Simulation summary

With PBEsol ΔSCF on HSE06 geometries, we obtain for an O atom (bonded to 3 Al at 1.81 to 2.02 Å; 4.3 Å from the defect's centre; 5.2 Å into the amorphous Al2O3 from the interface) at an O vacancy (charge +2; 5.1 Å into the amorphous Al2O3 from the interface) in a stack of a-Al$_{2}$O$_{3}$/a-InGaZn$_{4}$O$_{7}$ stack (remark: atoms' shifts narrowly missed their lab check; one small model of the interface; includes a wider rearrangement of the stack) an E$_{B}$(O 1s, with defect) − E$_{B}$(O 1s, same atom without defect) of 0.69 eV, an O 1s binding-energy shift excluding final-state screening, vs. the same atom with no defect of 0.66 eV and a final-state (screening) contribution to the O 1s binding energy shift relative to the same atom in the defect-free structure of 0.03 eV.
Calculations on Ce-substituted ZrO$_{2}$ with the tetragonal P42/nmc structure and an Ce cation fraction of 6.25% (ε$_{xx}$ = ε$_{yy}$ = -3% referred to the polar phase's (111) plane, this phase's own lowest-energy orientation, one SQS realization, Zr$_{30}$Ce$_{2}$O$_{64}$) with HSE06 on r2SCAN+rVV10 geometries (remark: the same calculation in r2SCAN+rVV10 missed its lab check; the tetragonal cell is distorted, and is tetragonal only on average) yield a ΔE relative to the polar Pca2_1 film of -43.9 meV per formula unit.
Calculations on the first intermediate in the aqueous cleavage of the Si-O bond of Si(OSiH3)2(OH)-OSiH3 (a cluster model of SiO2) by acid hydrolysis with H3O⁺ (3 further explicit waters, etchant at 1 mol/L, associative path; at this point: adduct) with ωB97M-V/SMD//B3LYP-D4 yield a Wiberg bond order between the central Si and the leaving O of 0.61, a q$_{IAO}$(central Si) of 1.88 e and an intrinsic atomic orbital (IAO) charge of the departing oxygen of -1.03 e.
With RPBE ΔSCF on r2SCAN+rVV10 geometries, we obtain for a C atom (bonded to 3 H and In, and to Mo of the surface) of intact adsorbed InMe3 on bare Mo(110) (coverage 0.89 per nm²) (remark: not checked against measurements; partly dissociated, with a bond stretched by over 18%; at best metastable, as a reacted form is lower) a ΔE$_{B}$(C 1s) relative to gas-phase TMIn (C bound to 3 H and In), with Φ of the adsorbate-free surface added to the adsorbate's E$_{B}$ of -1.68 eV.
Calculations on the Zn + Ba system (two neutral atoms in free space) (lowest electronic state found, head-on collision, vs. center-of-mass energy) with scalar-relativistic MP2 (remark: not checked against measurements) yield a closest-approach distance at 1000 eV of 0.652 Å and a closest-approach distance at 3000 eV of 0.4634 Å.
With r2SCAN+rVV10, we obtain for tricarbonyl(trimethylenemethane)ruthenium adsorbed on a full inhibitor layer of benzenethiol (bound by PhSH → C6H5S* + ½ H2; 5.4 per nm²) on bare Cu(111) (1.48 nm² cell) a closest H···H contact between the adsorbed molecule and the inhibitor layer of 2.28 Å, a Δz of the precursor's Ru from the undisturbed layer's top heavy atom, positive above it of 3.9 Å and a net molecular charge in the adsorbed state (Bader partitioning) of -0.01 e.
With optB88-vdW//rev-vdW-DF2, we obtain for SiN adsorbed on Ir(211) (remark: the same calculation in rev-vdW-DF2 missed its lab check) a formation energy E$_{f}$ with respect to gaseous NH$_{3}$, SiH$_{4}$ and H$_{2}$ of -1.52 eV.
With hybrid DFT (HSE06), we obtain for Hf$_{0.5}$Zr$_{0.5}$O$_{2}$:Y,Sc (P21/c monoclinic), Y on 3.12% and Sc on 3.12% of cation sites, compensating vacancies on 1.56% of O sites (stress-free, Hf$_{15}$Zr$_{15}$YScO$_{63}$ SQS supercell, one configuration) (remark: not checked against measurements) an average ion-clamped dielectric constant ε$_{∞}$ of 4.33.
Calculations on a vacuum-separated ZrO$_{2}$ (011) slab containing 6 cation planes and constructed from the non-centrosymmetric orthorhombic structure (space group Pca2_1) (P ∥ c, 3 H$_{2}$O(ads) per face and 1 H⁺ transferred (+ face → − face) per 38 Å² cell) with PBEsol on r2SCAN+rVV10 geometries (remark: not checked against measurements; rough, as the bare film leaves this phase) yield a H$_{2}$O uptake energy per cell with respect to the clean slab (negative values favor uptake) of -6.280 eV.
With PBEsol on rescaled r2SCAN geometries, we obtain for a free-standing (100) slab, 0.71 nm thick, of cubic CoSi$_{2}$ (Fm$\bar{3}$m, No. 225) (5-atomic-layer slab, Si termination on both surfaces, 300 K, current ∥ [011]) (remark: not checked against measurements) a width-normalised Sharvin conductance G$_{Sh}$/W of 6.78 G₀/nm, a Sharvin conductance per unit cross section G$_{Sh}$/A of 0.742 ×10¹⁵ S/m², a ballistic G/A as a fraction of the bulk value of 0.922 and a σ/σ$_{bulk}$ (same constant τ) of 0.778.
With harmonic transition-state theory on r2SCAN+rVV10//rev-vdW-DF2, we obtain for cyclo[CH$_{2}$CH$_{2}$CH$_{2}$CH$_{2}$CH$_{2}$CH$_{2}$CHCH]* → cyclo[CH$_{2}$CH$_{2}$CH$_{2}$CHCH$_{2}$CH$_{2}$CHCH]* + H* on Al/Ir-terminated IrAl(110) (remark: the same calculation in rev-vdW-DF2 missed its lab check on barriers) a decadic logarithm of the forward rate coefficient in s⁻¹ at 200 °C of 1.2, a decadic logarithm of the forward rate coefficient in s⁻¹ at 300 °C of 3.2, a decadic logarithm of the forward rate coefficient in s⁻¹ at 400 °C of 4.6, a log10(k$_{rev}$/s⁻¹) at 300 °C, per site at unit coverages of 5.3 and a log10 of the reactive sticking coefficient at 300 °C of -0.1.
Calculations on the reaction BCl3 → BCl2* + Cl* on Si(100)-(2×1):H with one H per dimer atom (cell footprint 1.18 nm², gas pressure set to 10 Pa) with transition-state theory on rev-vdW-DF2//r2SCAN+rVV10 (remark: this method missed its lab check on sticking probabilities; with estimated vibrations) yield a log10 of the site-normalised net rate (s⁻¹) at 150 °C, parallel reactions not considered of -18.2, a log10 of the site-normalised net rate (s⁻¹) at 250 °C, parallel reactions not considered of -14.7, a log10 of the site-normalised net rate (s⁻¹) at 350 °C, parallel reactions not considered of -12.4 and a log10 of the site-normalised net rate (s⁻¹) at 450 °C, parallel reactions not considered of -11.9.